DFT results

## the aqueous oxidation of the Si-Si bond of SiH(OH)2-SiH3 (a cluster model of silicon) by H2O2 with F⁻, 3 further explicit waters, etchant at 1 mol/L, its parts already together, multistep oxidation
ωB97M-V/SMD//B3LYP-D4 results
remark: this method missed its lab check
Gibbs energy of the reactant complex relative to the separated reactants (25 °C): 3.3 kJ/mol
Gibbs energy of the first transition state relative to the separated reactants (Si-O forms and H transfer, 25 °C): 54.3 kJ/mol
Gibbs energy of the intermediate relative to the separated reactants (adduct, 25 °C): 49.9 kJ/mol
Gibbs energy of the second transition state relative to the separated reactants (Si-O forms, Si-Si breaks, O-O breaks and 2 H transfers, 25 °C): 63.0 kJ/mol
Gibbs energy of the product complex relative to the separated reactants (25 °C): -542.4 kJ/mol

## aqueous cleavage of the Si-O bond of Si(OH)3-OC(O)CH3 (a cluster model of deposited SiO2) by water, associative route in pure H₂O, 3 explicit waters in addition to the reactants
LC-ωPBE-D3(BJ)/SMD//B3LYP-D4 results
remark: this method missed its lab check
Gibbs energy of the reactant complex relative to the separated reactants (25 °C): 10.4 kJ/mol
Gibbs energy of the first transition state relative to the separated reactants (Si-O forms, 25 °C): 41.6 kJ/mol
Gibbs energy of the intermediate relative to the separated reactants (adduct, 25 °C): 26.6 kJ/mol
Gibbs energy of the product complex relative to the separated reactants (25 °C): -7.1 kJ/mol

## H3O⁺-mediated Sn–O bond hydrolysis in Sn(OH)2F–OSn(OH)3 (SnO2 cluster model) in aqueous solution, 3 additional explicit water molecules, 1 M etchant, hydrolysis
ωB97M-V/SMD//B3LYP-D4 results
remark: this method missed its lab check; includes the metal's uptake of water; the metal may hold too few waters; forms with a further bridge, which can be much lower, were left out
Gibbs energy of the reactant complex relative to the separated reactants (25 °C): -110.9 kJ/mol
Gibbs energy of the transition state relative to the separated reactants (Sn-O breaks, 25 °C): -60.4 kJ/mol

## NH2O⁻ attack in aqueous solution that breaks the Si–Si bond of SiH-Si at a (111)-type corner of a ten-atom silicon cage passivated with hydrogen, with 3 extra explicit water molecules and 1 M etchant, via an associative route
ωB97M-V/C-PCM//B3LYP-D4 results
remark: this method missed its lab check
Gibbs energy of the reactant complex relative to the separated reactants (25 °C): 34.4 kJ/mol
Gibbs energy of the first transition state relative to the separated reactants (Si-O forms, 25 °C): 34.0 kJ/mol
Gibbs energy of the first intermediate relative to the separated reactants (adduct, 25 °C): 1.2 kJ/mol
Gibbs energy of the second intermediate relative to the separated reactants (with the bond broken and a new group on the center, 25 °C): 30.2 kJ/mol
Gibbs energy of the third transition state relative to the separated reactants (H transfer, 25 °C): 67.5 kJ/mol
Gibbs energy of the product complex relative to the separated reactants (25 °C): -40.8 kJ/mol

## aqueous-phase reaction of HF2⁻ and NH4⁺ with the silicon cluster model Si(SiH3)3-SiH3 that breaks the Si–Si bond, 3 extra explicit H2O, [preassociated etchant] = 1 M, direct route, no adduct
LC-ωPBE-D3(BJ)/SMD//B3LYP-D4 results
remark: this method missed its lab check
Gibbs energy of the reactant complex relative to the separated reactants (25 °C): 28.8 kJ/mol
Gibbs energy of the transition state relative to the separated reactants (Si-F forms, Si-Si breaks and H transfer, 25 °C): 153.3 kJ/mol
Gibbs energy of the product complex relative to the separated reactants (25 °C): -12.3 kJ/mol

## Al–N bond cleavage in Al(NH2)2(NH3)-NHAl(NH2)2(NH3) (a cluster model of AlN) by HF together with H3O⁺ in aqueous solution, pathway with the new ligand coordinating to the metal first, 3 additional explicit waters, preformed etchant complex at 1 mol/L
ωB97M-V/SMD//B3LYP-D4 results
remark: this method missed its lab check; includes the metal's uptake of water; the metal may hold too few waters; forms with a further bridge, which can be much lower, were left out
Gibbs energy of the reactant complex relative to the separated reactants (25 °C): -425.7 kJ/mol
Gibbs energy of the first transition state relative to the separated reactants (Al-F forms, 25 °C): -385.1 kJ/mol
Gibbs energy of the intermediate relative to the separated reactants (with the bond whole and a new group other than water on the metal, 25 °C): -457.9 kJ/mol
Gibbs energy of the second transition state relative to the separated reactants (Al-N breaks, 25 °C): -384.9 kJ/mol
Gibbs energy of the product complex relative to the separated reactants (25 °C): -487.8 kJ/mol

## aqueous oxidation of the Ge-H bond of Ge(GeH3)3-H (a germanium cluster model) by H2O2 with HCl, concerted oxidation pathway, 3 extra explicit waters, 1 mol L⁻¹ pre-associated etchant
PBE0-D3(BJ)/SMD//B3LYP-D4 results
remark: this method missed its lab check
Gibbs energy of the reactant complex relative to the separated reactants (25 °C): 28.3 kJ/mol
Gibbs energy of the transition state relative to the separated reactants (Ge-O forms, H-O forms, Ge-H breaks and O-O breaks, 25 °C): 102.5 kJ/mol
Gibbs energy of the product complex relative to the separated reactants (25 °C): -352.8 kJ/mol

## HCl-mediated Cd–Se bond scission in the CdSe model cluster Cd(OH)(H2O)2-SeH in water, pathway with the new ligand coordinating to the metal first, 3 additional explicit waters, preformed etchant complex at 1 mol/L
r²SCAN-D4/SMD//B3LYP-D4 results
remark: this method missed its lab check; includes the metal's uptake of water; the metal may hold too few waters
Gibbs energy of the reactant complex relative to the separated reactants (25 °C): -71.4 kJ/mol
Gibbs energy of the first transition state relative to the separated reactants (Cd-Cl forms and Cd-O breaks, 25 °C): -59.9 kJ/mol
Gibbs energy of the intermediate relative to the separated reactants (with the bond whole and a new group other than water on the metal, 25 °C): -84.7 kJ/mol
Gibbs energy of the second transition state relative to the separated reactants (Cd-Se breaks, 25 °C): -34.4 kJ/mol
Gibbs energy of the product complex relative to the separated reactants (25 °C): -42.6 kJ/mol

## aqueous oxidation of the Ge-Ge bond of Ge(OGeH3)(GeH3)2-GeH3 (a cluster model of germanium under its native oxide) by HO2⁻, reactants plus 3 explicit H2O, etchant conc. 1 M, multistep oxidative route
ωB97M-V/C-PCM//B3LYP-D4 results
remark: this method missed its lab check
Gibbs energy of the reactant complex relative to the separated reactants (25 °C): 29.3 kJ/mol
Gibbs energy of the intermediate relative to the separated reactants (adduct, 25 °C): 12.3 kJ/mol
Gibbs energy of the second transition state relative to the separated reactants (Ge-O forms, Ge-Ge breaks and O-O breaks, 25 °C): 70.9 kJ/mol
Gibbs energy of the product complex relative to the separated reactants (25 °C): -343.2 kJ/mol

## aqueous Si-Si cleavage reaction between HF and the Si(OH)3-SiH(SiH3)2 cluster model of silicon, with 3 extra explicit water molecules and 1 M etchant, via an associative route
ωB97M-V/SMD//B3LYP-D4 results
remark: this method missed its lab check
Gibbs energy of the reactant complex relative to the separated reactants (25 °C): 19.6 kJ/mol
Gibbs energy of the first transition state relative to the separated reactants (Si-F forms, 25 °C): 49.7 kJ/mol
Gibbs energy of the first intermediate relative to the separated reactants (adduct, 25 °C): 36.7 kJ/mol
Gibbs energy of the second transition state relative to the separated reactants (Si-Si breaks, 25 °C): 60.9 kJ/mol
Gibbs energy of the second intermediate relative to the separated reactants (with the bond broken and a new group on the center, 25 °C): 37.5 kJ/mol
Gibbs energy of the product complex relative to the separated reactants (25 °C): -105.4 kJ/mol

## the aqueous oxidation of the Si-Ge bond of Si(GeH3)2(OH)-GeH3 (a cluster model of SiGe) by H2O2 with F⁻, 3 further explicit waters, etchant at 1 mol/L, its parts already together, multistep oxidation
r²SCAN-D4/SMD//B3LYP-D4 results
remark: this method missed its lab check
Gibbs energy of the reactant complex relative to the separated reactants (25 °C): 2.5 kJ/mol
Gibbs energy of the first transition state relative to the separated reactants (Si-O forms and H transfer, 25 °C): 53.4 kJ/mol
Gibbs energy of the intermediate relative to the separated reactants (adduct, 25 °C): 43.5 kJ/mol
Gibbs energy of the second transition state relative to the separated reactants (Ge-O forms, Si-Ge breaks, O-O breaks and H transfer, 25 °C): 36.7 kJ/mol
Gibbs energy of the product complex relative to the separated reactants (25 °C): -424.3 kJ/mol

## the aqueous cleavage of the Ge-O bond of Ge(OH)3-OSiH3 (a cluster model of SiGe's oxide) by OH⁻, no further explicit waters, etchant at 1 mol/L, associative path
ωB97M-V/SMD//B3LYP-D4 results
remark: this method missed its lab check; with so few waters the separated reactants lie too high, so the etchant seems too reactive
Gibbs energy of the reactant complex relative to the separated reactants (25 °C): -52.7 kJ/mol
Gibbs energy of the first transition state relative to the separated reactants (Ge-O forms and H transfer, 25 °C): -10.7 kJ/mol
Gibbs energy of the intermediate relative to the separated reactants (adduct, 25 °C): -77.4 kJ/mol
Gibbs energy of the second transition state relative to the separated reactants (Ge-O breaks, 25 °C): -39.0 kJ/mol
Gibbs energy of the product complex relative to the separated reactants (25 °C): -49.1 kJ/mol